Simulation summary

When an O atom (of a hydroxyl; neighbours Ga at 1.89 Å (which has 5 O), Ga at 1.90 Å (5 O); H at 1.004 Å; 1.0 Å from the defect) at interstitial H (charge +1; as a hydroxyl; nearest metals Zn at 2.4 Å, Ga at 2.6 Å, Ga at 2.6 Å, Zn at 2.8 Å and Zn at 2.8 Å) in amorphous Ga-Zn oxide (Ga:Zn = 5:1) is calculated with HSE06 ΔSCF on r2SCAN geometries (remark: a learned potential made the glass; without the cell's charged background, about 0.2 eV higher per unit of positive charge), the XPS chemical shift ΔE<sub>b</sub> of the O 1s level relative to its mean in the defect-free film is 0.75 eV. We ran B2GP-PLYP-D3(BJ)//ωB97X-D3(BJ) on the GeCl + I⁻ channel of DEA to gaseous GeClI (remark: not checked against measurements) and found that its thermodynamic threshold (T = 0 K) is -0.12 eV. When Cu<sub>2</sub>Al<sub>3</sub> (P-3m1) is calculated with r2SCAN + Boltzmann transport (remark: this method missed its lab check), the electron-phonon resistivity at 295 K along [100] is 6.11 uOhm cm, the c-axis phonon-limited resistivity at 295 K is 7.54 uOhm cm and the ρ<sub>ph</sub>,avg at 295 K (average over directions) is 6.52 uOhm cm. When In-substituted Al<sub>0.75</sub>Sc<sub>0.25</sub>N in the rocksalt structure (In cation-site fraction 4.17%) (stress-free, Al<sub>34</sub>Sc<sub>12</sub>In<sub>2</sub>N<sub>48</sub> SQS supercell, one configuration) is calculated with HSE06 on r2SCAN+rVV10 geometries (remark: not checked against measurements), the valence band offset relative to the wurtzite phase (anion-aligned) is 0.99 eV and the conduction band minimum relative to that of the wurtzite phase, anion-aligned is -0.67 eV. We ran r2SCAN+rVV10 on a free-standing (001) film of 8 cation layers cut from α-PbO2-type (Pbcn) GeO2 (indexed on a 4.3 × 5.3 × 4.8 Å cell, bare) (remark: not checked against measurements) and found that its surface energy per unit area (mean of both faces) is 1.9 J/m², its formation energy from the bulk rutile polymorph (P42/mnm) is 434.7 meV per cation, its excess energy of the underlying bulk polymorph over bulk rutile (P42/mnm) is 99.7 meV per cation and its abs(E<sub>vac</sub>(top face) − E<sub>vac</sub>(bottom face)) is 0.00 eV. When an interstitial gold atom in Si-I (total spin moment of 1 μB in the 0 charge state and 0 μB in the -1 charge state, with a metastable structure in the -1 charge state) is calculated with r2SCAN (remark: one charge is never the lowest (negative U); one charge would lose its carrier to a band; this method missed its lab check), the ε(0/-) − E<sub>v</sub> is 0.78 eV and the E<sub>c</sub> − ε(0/-) is -0.01 eV. We ran HSE06 on r2SCAN geometries on an O atom (bonded to 3 Ga; 3.47 Å from the defect) at interstitial H (charge -1; as a hydroxyl; nearest metals Ga at 2.4 Å, Zn at 2.6 Å, In at 2.9 Å, Zn at 3.0 Å and Zn at 3.0 Å) in amorphous 1:3:2 indium-gallium-zinc oxide (remark: such values missed their lab check; a learned potential made the glass; metals trap two of the electrons, and in HSE06 such forms are almost never as stable as charge +1; includes a lasting rearrangement of the glass) and found that its ¹⁷O quadrupolar coupling constant C_Q is 6.19 MHz. When nitrogen substituting for oxygen in amorphous InGaZnO<sub>4</sub> (site: O, original neighbors: Zn 1.92 Å, Zn 1.95 Å, In 2.09 Å, Zn 2.22 Å, Fermi level: CBM, reference states: ½N<sub>2</sub> and ½O<sub>2</sub>) is calculated with HSE06 (relaxed in HSE06) (remark: a learned potential made the glass; not checked against measurements, and a related check on crystals missed; one site in one model), the formation energy of the defect in the +1 charge state is 5.69 eV, the formation energy of the defect in the 0 charge state is 4.70 eV and the formation energy of the defect in the -1 charge state is 4.11 eV. When a Si dangling bond (backed by two Si and one O) (charge -1; 0.3 Å into the Si from the interface; nearest its centre are Si at 0.0 Å, O at 1.7 Å and Si at 2.4 Å) in a stack of HfO2 on Si(001) is calculated with PBEsol on HSE06 geometries (remark: atoms' shifts narrowly missed their lab check; one small model of the interface), the initial-state Hf 4f XPS shift produced by the defect at a single atomic site 4.1 Å from its center is -0.03 eV and the initial-state O 1s XPS shift produced by the defect at a single atomic site 4.1 Å from its center is -0.15 eV. We ran harmonic transition-state theory on rev-vdW-DF2 on dissociation of adsorbed Ta(CH<sub>3</sub>)<sub>3</sub>Cl<sub>2</sub> into Ta(CH<sub>3</sub>)<sub>3</sub>Cl* and Cl* on Al-terminated Al<sub>3</sub>Ta(110) (remark: this method missed its lab check on barriers) and found that its log10 k<sub>b</sub> (s⁻¹ per site, unit coverages) at 300 °C is -3.5 and its log10 of the reaction probability per incident gas molecule at 300 °C is -2.4. We ran ωB97X-D3(BJ) on an intermediate of the gas-phase oxidative addition Rh(acac) + SiH2Cl2 → Rh(SiH2Cl)(acac)Cl (triplet, with both the old and the new bonds, off the path; acac: acetylacetonate) and found that its length of the additional Rh-H bond between the two reactants is 1.69 Å, its Mayer bond index of the additional Rh–H bond joining the two reactants is 0.48, its Hirshfeld fragment charge (first reactant) is 0.04 e and its N<sub>α</sub> − N<sub>β</sub> on the first reactant fragment is 1.87. When NH/Ge(100)-p(2×2), clean surface with buckled dimers (coverage 0.78 per nm², reacted: its N on 2 Ge, inserted into a surface bond, and in the surface 1 Ge-Ge bond opened) is calculated with HSE06-D3//r2SCAN+rVV10 (remark: the same calculation in r2SCAN+rVV10 missed its lab check; other products may be lower), the E<sub>ads</sub> for reactive adsorption from the gas phase (negative if exothermic) is -3.84 eV. When the reaction HfCp2Me2 → Hf(C5H5)2Me* + Me* (HfCp2Me2 = bis(cyclopentadienyl)dimethylhafnium) at a full inhibitor layer of trimethoxy(propyl)silane (bound by Si(nPr)(OMe)3 → SiC5H13O2* + CH2O* + ½ H2; 2.0 per nm²), less one molecule per cell, on clean (110) surface of tungsten (1.48 nm² surface unit cell, gas-phase pressure of 10 Pa) is calculated with transition-state theory on r2SCAN+rVV10 (remark: not checked against measurements; from a constrained structure, not a true saddle; the reference layer relaxed to a lower form; the true top may be higher; with estimated vibrations), the activation energy for reaction out of the adsorbed state from the Arrhenius equation at 250 °C is 1.57 eV, the log10 of the frequency factor for reaction of the adsorbed molecule in s⁻¹ at 250 °C is 13.1, the base-10 logarithm of the unimolecular rate constant from the adsorbed state in s⁻¹ at 250 °C is -2.0, the decadic logarithm of the reverse reaction rate constant, k in s⁻¹, at 250 °C is 4.5 and the lg(r<sub>f</sub> / s⁻¹) per site, reverse reaction excluded, T = 250 °C is -2.0. We ran RPBE at r2SCAN's lattice on a germanium-for-zirconium substitution paired with a nitrogen-for-oxygen substitution in monoclinic ZrO<sub>2</sub> (charge -1, at a 4-fold site of O, C1 symmetry, atom: the defect's N, with 1 Ge, 3 Zr and 3 O as neighbours) and found that its Einstein frequency along the stiffest axis (all other atoms fixed) is 619 cm⁻¹. We ran r2SCAN+rVV10 on (dimethylamino)trimethylsilane adsorbed on SiO<sub>2</sub>(101) (α-cristobalite, NH<sub>2</sub> coverage 4.9 nm⁻²) (1.63 nm² periodic slab model) (remark: not checked against measurements; the slab has a lower form; the surface is metastable, as it has a lower form) and found that its adsorption energy for molecular (undissociated) adsorption, negative if favourable is -0.66 eV. We ran B2GP-PLYP-D3(BJ)//ωB97X-D3(BJ) on the polar dissociation of an isolated W(CO)<sub>3</sub>(N<sub>2</sub>) molecule to W(CO)<sub>2</sub>(N<sub>2</sub>)⁻ and CO⁺ by electron impact (remark: not checked against measurements) and found that its thermodynamic threshold (T = 0 K) is 14.78 eV.